Calculated properties

1. [Y(NH3)(H2O)7]3+ (solvent: water), square antiprismatic, singlet: B3LYP-D4/C-PCM with no outer waters length of the Y–ammine bond 2.473 Å, shortest Y–O_w bond distance 2.394 Å, longest Y–water bond distance 2.420 Å